compound  system  functional  remark  result
SiO<sub>2</sub>/Si<sub>0.5</sub>Ge<sub>0.5</sub>(001) strained to Si  Si dangling bond (backed by two Si and one Ge, a centre of the Pb family) near the interface, 0.9 Å into the Si0.5Ge0.5 from interface 1, total charge 0, reaction: Si• + HCl → Si-Cl + H  HISS  one path at one site in one model; a route with other bond changes is lower; the released atom ends up bonded, not free; the products have a lower arrangement; not checked against measurements  reverse barrier 1.06 eV
Si0.5Ge0.5(100)-(2×1), with one H on each dimer atom  etch step (*Ge)2(*GeH)SiF + HF(g) + H2O(g) → (*Ge)(*GeH)SiF2 + *GeH + H2O(g) (HF breaking the Si-Ge back bond, with H2O as the proton's relay), at the Si that starts bonded to F at 1.61, Ge at 2.38, Ge at 2.39 and Ge at 2.45 Å, whose 2.39 Å bond breaks, 1.22 nm² cell  HSE06-D3(BJ)//r²SCAN+rVV10 with a ωB97M-V cluster correction  r2SCAN+rVV10 missed its lab check on barriers; a higher saddle may lie on the way; one random arrangement of the alloy; the saddle covers only a later part of the step; the saddle covers only part of the step  reverse barrier (from the adsorbed products) 1.46 eV
bare (110) surface of GaAs  etch step *GaCl + HCl(g) → *GaCl-Cl + H (on 1 As), where Cl is shared with Ga (HCl splitting its H-Cl bond; once the site has reacted with 1 HCl), in-plane cell area of 1.35 nm²  r²SCAN+rVV10  not checked against measurements; a barrierless path may exist; a higher saddle may lie on the way; a lower path may exist; the molecule first splits at other atoms; the saddle covers only a later part of the step; the saddle covers only part of the step  reverse barrier 0.13 eV
α-cristobalite SiO2(101) with 4.9 Si-CH3 per nm²  etch step (*O)3Si(CH3) + HF(g) → (*O)2SiF(CH3) + *OH (HF breaking the Si-O back bond), 1.63 nm² cell  r²SCAN+rVV10  this method missed its lab check on barriers; a higher saddle may lie on the way; the saddle covers only a later part of the step; the saddle covers only part of the step  reverse barrier 0.35 eV
N3≡Ga• dangling bond near the HfO<sub>2</sub>/GaN(0001) interface  0.7 Å into the GaN from interface 1, the Ga face, (0001), of GaN against HfO2, total charge 0, reaction: Ga• + H2O → Ga-OH + H  LC-ωPBE  one path at one site in one model; the end was held apart, and is no minimum; the released atom ends up bonded, not free; a doubtful saddle; no saddle lies above both ends; the climb out of an intermediate well exceeds this barrier; more than one step, with one saddle converged; not checked against measurements  reverse barrier 0.00 eV
otherwise unpassivated In<sub>0.25</sub>Ga<sub>0.75</sub>N(10-10) surface  reaction NH3(g) + CH3* → NH2* + CH4(g) (exchange with a surface group; the molecule's H atom bonds to the surface group's C atom, and the rest of the molecule stays on the surface) at a surface Ga atom, H bonded to a neighbouring N, A = 1.39 nm² per cell  HSE06-D3(BJ)//r²SCAN+rVV10  not checked against measurements; a higher saddle may lie on the way; one random arrangement of the alloy; the barrier may be largely the molecule's release from another site; the saddle covers only a later part of the step; the saddle covers only part of the step  reverse barrier (from the adsorbed products) 0.66 eV
a-Si<sub>3</sub>N<sub>4</sub> with 4.3 NH<sub>2</sub>/nm² and 4.3 NH/nm²  etch step (*N)3Si(NH2) + HF(g) + NH3(g) → (*N)2SiF(NH2) + *NH + NH3(g) (HF breaking the Si-N back bond, with NH3 as the proton's relay), Si site with initial Si-N bond lengths of 1.73, 1.73, 1.79 and 1.79 Å, cleavage of the 1.79 Å bond, 1.16 nm² surface cell  RPBE//r²SCAN+rVV10  r2SCAN+rVV10 missed its lab check on barriers; a higher saddle may lie on the way; a lower path may exist; its edge-sharing tetrahedra may be unusually reactive; one patch of a glass that a learned potential made; one site of one small amorphous model; other bonds change too; the product has a lower form; the saddle covers only a later part of the step; the saddle covers only part of the step; the surface is metastable, as it has a lower form  reverse barrier (from an intermediate) 0.52 eV
oxygen vacancy near the Si<sub>4</sub>O<sub>5</sub>N<sub>2</sub>/Si(001) interface  1.3 Å into the Si from interface 2, total charge +1, reaction: Si-H-Si → Si-Si + H on a nearby anion  HISS  one path at one site in one model; the products have a lower arrangement; not checked against measurements  reverse barrier 0.92 eV; reaction energy (final less initial state) 0.64 eV
chlorinated (-111) facet of m-HfO<sub>2</sub> carrying 9.2 Cl per square nanometre  ligand transfer Cl* + CF3COOH → CF3COO* + HCl, which hands CF3COO to a top Hf atom (originally bonded to 4 O and 3 Cl), cell area 1.31 nm²  RPBE//r²SCAN+rVV10  r2SCAN+rVV10 missed its lab check on barriers; a far lower form of the product probably exists; a lower path may exist; includes the strain of a crowded layer  reverse barrier (from the adsorbed products) 0.77 eV
a Si dangling bond (backed by three O) near the interface of SiO2 on Si(001) (model 2)  2.6 Å into the amorphous SiO2 from interface 1, total charge +1, reaction: Si-H → bare Si + H on a nearby anion  HSE  one path at one site in one model; the products have a lower arrangement; this method missed its lab check  reverse barrier 0.66 eV
Ge(110) surface with each topmost Ge atom bonded to one H atom  etch step (*Ge)(*GeH)GeCl2 + HCl(g) → (*Ge)GeCl3 + *GeH2 (HCl breaking the Ge-Ge chain bond; once the site has reacted with 1 HCl), in-plane cell area of 1.36 nm²  HSE06-D3(BJ)//r²SCAN+rVV10 with a ωB97M-V cluster correction  r2SCAN+rVV10 missed its lab check on barriers; a higher saddle may lie on the way; other bonds change too; the saddle covers only a later part of the step; the saddle covers only part of the step  reverse barrier 1.33 eV
bare TaN(0001) in the θ phase, ending in Ta  etch step CH3Cl(g) → CH3 (on 3 Ta) + Cl (on 3 Ta) (CH3Cl breaking its C-Cl bond), cell area 0.89 nm²  r²SCAN+rVV10  not checked against measurements; the surface is metastable, as it has a lower form  reverse barrier 3.57 eV
a Si dangling bond (backed by three C) near the interface of SiO2 on 4H-SiC(11-20)  0.8 Å into the 4H-SiC from interface 1, total charge 0, reaction: Si-H + H′2 → Si-H′ + HH′  RPBE  one path at one site in one model; an end point may not be fully relaxed; the path dips below its end; the products have a lower arrangement; the same calculation in HSE06 missed its lab check  reverse barrier 2.42 eV; reaction energy (final less initial state) 0.16 eV
hydroxylated α-Al2O3(0001), with 15.3 bridging OH per nm²  reaction O-H* + O-Ge(OH)3* → (O)2Ge(OH)2* + H2O (condensation; following O-H* + GeCl4 → O-GeCl3* + HCl and then O-GeCl3* + H2O → O-GeCl2(OH)* + HCl and then O-GeCl2(OH)* + H2O → O-GeCl(OH)2* + HCl and then O-GeCl(OH)2* + H2O → O-Ge(OH)3* + HCl; the grafted Ge is bonded to one O and two OH of the surface), 1.37 nm² cell  HSE06-D3(BJ)//r²SCAN+rVV10  not checked against measurements  reverse barrier (from the adsorbed products) 0.64 eV
•Si≡O3 defect near the interface of SiO<sub>2</sub> on Si-strained Si<sub>0.75</sub>Ge<sub>0.25</sub>(001)  3.6 Å into the amorphous SiO2 from interface 2, total charge 0, reaction: Si• + NH3 → Si-NH2 + H  LC-ωPBE  one path at one site in one model; the bonds that change differ from those named; more than one step, with one saddle converged; the products have a lower arrangement; not checked against measurements  reverse barrier 0.39 eV
regular O atom near the interface of Al2O3 on As-terminated In0.5Ga0.5As(001)  1.5 Å into the amorphous Al2O3 from interface 1, the upper As-terminated (001) face of In0.5Ga0.5As against Al2O3, total charge +1, reaction: H in a bond of the channel → H on the interface's O  r²SCAN  one path at one site in one model; an end point may not be fully relaxed; more than one step, with one saddle converged; not checked against measurements  reverse barrier 0.88 eV